Simulation summary

CaPd₈ [No. 139]
functional: DFT (r2SCAN)
average atomic basin volume of calcium from Bader analysis: 10.9 Å3
average atomic basin volume of palladium from Bader analysis: 16.4 Å3

RaAmTa₂O₇ [No. 71]
functional: DFT (r2SCAN)
magnitude of m_s(Am) with SOC: 5.91 μB

ZrTi2In [P4/mmm]
functional: DFT (r2SCAN)
C11: 113 GPa
C12: 107 GPa
C13: 79.7 GPa
C33: 117 GPa
C44: 66.2 GPa
C66: 90.8 GPa

RuRh₄In₅ [No. 123]
functional: DFT (r2SCAN)
C_abs/V of a small sphere in water (400–700 nm): 18 μm²/μm³
C_abs/V of a small sphere in water (700–1350 nm): 6.7 μm²/μm³

Ti3RhC [Imma]
functional: DFT (r2SCAN)
L* (CIELAB colour): 74
a*: 4
color parameter b*: 0.00
CIELAB chroma: 5

Ca₇In₃O₂ [No. 65]
functional: DFT (r2SCAN)
average atomic basin volume of calcium from Bader analysis: 15.1 Å3
average atomic basin volume of indium from Bader analysis: 48.0 Å3
average atomic basin volume of oxygen from Bader analysis: 16.6 Å3

Na₂TeBr₆ [No. 148]
functional: r2SCAN+rVV10
bulk/shear modulus ratio: 1.81
longitudinal wave speed c_L: 2.46 km/s
speed of sound (transverse waves): 1.39 km/s
average sound velocity: 1.54 km/s
Debye temperature: 147 K
κ_ph,min: 0.30 W/(m·K)

Y₆Ag₁₆Al₇ [No. 225]
functional: DFT (r2SCAN)
shortest Ag–Al bond length: 2.67 Å
shortest Y–Ag bond length: 3.13 Å

La₄IrTe₃ [No. 65]
functional: r2SCAN+rVV10
shortest La–Ir bond length: 2.90 Å
shortest La–Te bond length: 3.18 Å

Ba₈Bi₄O₁₇ [No. 1]
functional: DFT (r2SCAN)
C45: -2.5 GPa
C46: 3.4 GPa
C56: 0.6 GPa

ZrVMo [Imma]
functional: DFT (r2SCAN)
abs(C_Q) for V: 1.85 MHz
highest zero-field quadrupole resonance frequency of the V nuclei: 0.397 MHz
V_zz at the Mo nucleus: 5.83 ×10²¹ V/m²
asymmetry parameter η of the Mo EFG tensor: 0.54
abs(C_Q) for Mo: 3.10 MHz
highest zero-field quadrupole resonance frequency of the Mo nuclei: 0.886 MHz

Cs2GaBr5 [I4mm]
functional: r2SCAN+rVV10
hole effective mass m_h* in the (001) plane: 1.5 m₀

blödite-type Na₂Fe(SO₄)₂·4H₂O
functional: r2SCAN+U
shortest H–O bond length: 0.98 Å
shortest S–O bond length: 1.46 Å
shortest Fe–O bond length: 2.10 Å
shortest Na–O bond length: 2.35 Å

Ti₃GeN₂ [No. 194]
functional: DFT (r2SCAN)
average atomic basin volume of titanium from Bader analysis: 8.8 Å3
average atomic basin volume of germanium from Bader analysis: 20.5 Å3
average atomic basin volume of nitrogen from Bader analysis: 11.3 Å3

Sr₂InSn₆ [No. 71]
functional: DFT (r2SCAN)
Re(ε) at 633 nm: 4.4
optical dielectric constant (imaginary part, 633 nm): 25

Nd₃Co₁₁B₄ [No. 191]
functional: DFT (r2SCAN)
mass per unit volume: 8.48 g/cm³

NaTlBaCl₆ [No. 149]
functional: r2SCAN+SOC
hole-band spin splitting: 13 meV
spin splitting Δ_CB: 0.00 meV

Ce3Rh2Si2 [Pbcm]
functional: DFT (r2SCAN)
Ce 5d orbital occupancy per atom: 2.2
band center ε_5d − E_F of occupied Ce states: -2.35 eV
Ce 4f orbital occupancy per atom: 1.1
band center ε_4f − E_F of occupied Ce states: -0.49 eV
Rh 4d orbital occupancy per atom: 8.3
band center ε_4d − E_F of occupied Rh states: -2.86 eV

BaCaPt10 [Pmmm]
functional: DFT (r2SCAN)
volume: 18.8 Å³ per atom

Ba₂Pu₂O₇ [No. 74]
functional: r2SCAN+U
saturation magnetization: 0.37 T

BaB₂Se₄ [No. 66]
functional: r2SCAN+rVV10
hole mass along the b-axis: 0.57 m₀
effective hole mass along the crystallographic c axis: 0.82 m₀
m*_h,a: 0.85 m₀

ordered Na₂.₅Li₁.₅TiS₄ [No. 15]
functional: DFT (r2SCAN)
C44: 23.6 GPa
C55: 14.6 GPa
C66: 14.9 GPa
C15: -1.7 GPa
C25: 0.7 GPa
C35: 2.7 GPa

LaNiGa₂ [No. 166]
functional: DFT (r2SCAN)
hyperbolic bandwidth: 0.00 eV
mean interband ε″ (800–2500 nm): 32

MgAg₂Zn₂ [No. 12]
functional: DFT (r2SCAN)
V_zz at the Zn nucleus: -1.20 ×10²¹ V/m²
asymmetry parameter η of the Zn EFG tensor: 0.10
abs(C_Q) for Zn: 3.53 MHz
highest zero-field quadrupole resonance frequency of the Zn nuclei: 1.06 MHz

Nb₅Rh [No. 65]
functional: DFT (r2SCAN)
avg. Bader charge (Nb): 0.28 e
avg. Bader charge (Rh): -1.40 e

VMo₅Si₂ [No. 115]
functional: DFT (r2SCAN)
mean interband ε″ (800–2500 nm): 42

Rb₂MgSiS₄ [No. 70]
functional: r2SCAN+rVV10
heat of formation: -1.36 eV atom⁻¹

h-WO₃ [No. 191]
functional: DFT (r2SCAN)
bulk/shear modulus ratio: 1.58
longitudinal wave speed c_L: 7.45 km/s
speed of sound (transverse waves): 4.36 km/s
average sound velocity: 4.84 km/s
Debye temperature: 585 K
κ_ph,min: 1.5 W/(m·K)
measured: WO3 (phase not stated): Debye temperature = 380 K (1 to 55 K, calorimetric, heat capacity)

Fe₂VGa [No. 123]
functional: DFT (r2SCAN)
L* (CIELAB colour): 80
a*: 3
color parameter b*: 0.00
CIELAB chroma: 3

ZnSb2O6 [P-31m]
functional: DFT (r2SCAN)
E above hull: 79 meV per atom
cohesion energy: 4.15 eV atom⁻¹
mass per unit volume: 6.42 g/cm³
heat of formation with spin-orbit effects included: -1.516 eV atom⁻¹
measured: ZnSb2O6 (ordoñezite, P42/mnm): density = 6.635 g/cm³

Pd3Zn10 [Cm]
functional: DFT (r2SCAN)
N(E_F): 0.26 per eV per atom

Fe₂Pt₉Ga [No. 123]
functional: DFT (r2SCAN)
bulk modulus: 246 GPa